Calculated properties

Q: What does r²SCAN give for Ba3GaN3HF [Cc, no. 9]?
A: The ρ_calc is 5.51 g/cc, the formation energy ΔE_cp relative to the most competing phases is 15 meV/atom and the cohesive energy per atom is 4.22 eV per atom.

Q: What does r²SCAN give for SnAs2 [C2/m]?
A: The ρ_calc is 5.49 g/cc, the formation energy ΔE_cp relative to the most competing phases is 44 meV/atom and the cohesive energy per atom is 3.01 eV per atom.